{"formula": "HCOOH on α-cristobalite SiO2(101) with 2.4 trimethylsiloxy and 2.4 OH groups per nm²", "case": "coverage 0.61 per nm², reacted: C2H5O2 (with CH3 from the surface, on Si)", "xc": "RPBE-D3//r²SCAN+rVV10", "remark": "not checked against measurements; one of several forms of this termination; other products may be lower", "reactive chemisorption energy, gas-phase reference (negative = exothermic) [eV]": -1.11}
{"formula": "In2O3 with an amorphous structure", "case": "O atom (bonded to 4 In; to 3 In without the defect; 2.47 Å from the defect) at interstitial H (charge -1; as H on metal; nearest metals In at 1.9 Å, In at 1.9 Å, In at 2.6 Å, In at 2.6 Å and In at 3.8 Å)", "xc": "DFT (r2SCAN)", "remark": "such values missed their lab check; a learned potential made the glass; usually not the lowest form at this charge", "C_Q (e²qQ/h) of ¹⁷O [MHz]": -2.46, "electric field gradient asymmetry parameter": 0.68}
{"formula": "bare Ru(0001)", "case": "reaction Ru(chd)(CO)3 → Ru(chd)(CO)3* (between the inhibitors; Ru(chd)(CO)3 = tricarbonyl(1,3-cyclohexadiene)ruthenium) at a full inhibitor layer of trimethoxy(propyl)silane (bound by Si(nPr)(OMe)3 → SiC6H15O3* + ½ H2; 1.9 per nm²), 1.57 nm² cell, gas at 10 Pa", "xc": "transition-state theory on rev-vdW-DF2//r²SCAN+rVV10", "remark": "not checked against measurements; from a constrained structure, not a true saddle; the inhibitors move aside, over an unknown barrier; the top may be a constrained point on the way into the layer; with estimated vibrations", "log₁₀ of the net reaction rate per surface site (s⁻¹) at 150 °C, side reactions ignored": -14.7, "log₁₀ of the net reaction rate per surface site (s⁻¹) at 250 °C, side reactions ignored": -12.3, "log₁₀ of the net reaction rate per surface site (s⁻¹) at 350 °C, side reactions ignored": -10.7}
{"formula": "low-density a-InGaZnO4 model with ρ = 5.53 g·cm⁻³", "case": "O atom (bonded to 1 In and 2 Ga; 3.46 Å from the defect) at an O vacancy (charge 0; the missing O was bonded to 2 In and 1 Ga; nearest metals In at 1.9 Å, In at 2.0 Å, Ga at 2.9 Å, Zn at 3.9 Å and Zn at 4.0 Å)", "xc": "DFT (r2SCAN)", "remark": "not checked against measurements; a learned potential made the glass; with the core hole its sign may differ", "initial-state O 1s core-level binding energy shift relative to the O average in the defect-free film [eV]": 0.04, "initial-state O 1s core-level binding energy shift relative to the same atom in the defect-free structure [eV]": -0.10}